Simulation summary

Within PBEsol, the (100) surface plane of ferroelectric orthorhombic zirconium(IV) oxide (film thickness 5.3 Å) is found to have a conduction band minimum below the vacuum level of 3.63 eV. Measurements on ZrO2 (phase not stated) find an electron affinity of 2.07 eV. MgRuN2 (space group R3m) was studied in SevenNet-l3i5 (machine-learned potential) (remark: without LO-TO splitting), where its highest optical phonon frequency at Γ equals 587 cm⁻¹. A Sb$_{S}$ center in tetragonal barium monosulfide (space group I4/mmm, tetragonal) (biaxial ε$_∥$ = +1% on (001), 12.5% Sb) was studied in HSE06, where its calculated largest energy gap near the Fermi level equals 1.466 eV and its calculated occupied-unoccupied gap equals 0.000 eV. In experiments on undoped BaS (Fm-3m), the band gap is 3.78 eV. trigonal cadmium manganese telluride (CdMnTe$_2$) (space group P312, trigonal) was studied in SevenNet-l3i5 (machine-learned potential) (remark: not the ground state), where its bulk modulus K equals 46 GPa. Measurements on Cd0.5Mn0.5Te (alloy, zincblende, F-43m) find a bulk modulus of 40 GPa (ultrasonic). Within MACE-MPA-0 (machine-learned potential), trigonal ordered Ta$_{0.25}$Nb$_{0.75}$Cr$_2$ (space group P3m1, trigonal) is found to have a VRH shear modulus G of 67.09 GPa, a Young's modulus E in the Hill approximation of 181.8 GPa, an ω$_{max}$(Γ) of the simulation cell of 276.9 cm⁻¹, a ΔE$_{mix}$ vs. P63/mmc TaCr$_2$ and P63/mmc NbCr$_2$ of 1.624 meV/atom, a Poisson's ratio (Voigt–Reuss–Hill average) of 0.355 and a polycrystalline longitudinal elastic wave velocity v$_l$ of 5.891 km/s. A Cl$_{Se}$ center in trigonal ordered W$_{0.5}$Mo$_{0.5}$S$_{1.75}$Se$_{0.25}$ (space group P3m1, trigonal) (1 out of 4) was studied in PBE+D3(BJ), where its a-axis length equals 3.160 Å, its unit-cell parameter c equals 24.36 Å, its mean dopant-site bond length (CN = 3) equals 2.498 Å and its volume change per atom equals -0.436 %. The (11-20) surface of Cu2InScO4 (space group P-3m1) (6.5 Å film) was studied in r2SCAN, where its valence band maximum below the vacuum level equals 4.52 eV. The (11$\bar{2}$0) surface plane of rhombohedral ordered CdS$_{0.8}$Se$_{0.2}$ (space group R3m, rhombohedral) (film thickness 4.2 Å) was studied in r2SCAN, where its valence band maximum below the vacuum level equals 6.12 eV. Within PET-OMAD-S+D3(BJ) (machine-learned potential), trigonal yttrium gallium indium nitride (YGaIn$_4$N$_6$) (space group P$\bar{3}$m1, trigonal) is found to have a bulk modulus K of 182 GPa. A free-standing 2D crystal of platinum disulphide was studied in PW91, where its conduction band minimum below the vacuum level equals 4.68 eV. Within PET-OMat-S+D3(BJ) (machine-learned potential), a sheet of GeSSe (space group P3m1) (1 layer) is found to have a cleavage energy of 0.33 J m⁻². Within PBE, the (010) surface of Te2As2S (space group C2/m) (5.8 Å film) is found to have a workfunction of 4.64 eV. W substituting for Mo (site 1 of 2) in AgBiMo2O8 (space group I-4) (1 in 4) was studied in r2SCAN, where its calculated largest energy gap near the Fermi level equals 2.370 eV and its calculated occupied-unoccupied gap equals 2.370 eV. An As$_{C}$ center (next to 2 Si and 2 Sn) in orthorhombic ordered Sn$_{0.25}$Si$_{0.75}$C (space group Amm2, orthorhombic) (1 out of 16) was studied in PBE, where its calculated occupied-unoccupied gap equals 0.000 eV. orthorhombic lanthanum nickel dicarbide (space group Amm2, orthorhombic) was studied in PBE, where its electronic DOS in a window of about ±0.4 eV centered on the Fermi energy equals 0.446 states/eV per atom. The (001) surface plane of orthorhombic iron diantimonide (space group Pnnm, orthorhombic) (film thickness 6.2 Å) was studied in PBEsol (remark: doubtful), where its mean nearest-neighbour distance equals 2.440 Å, its slab thickness d between the centres of the outermost atoms equals 4.521 Å and its minimum nearest-neighbour distance equals 2.418 Å.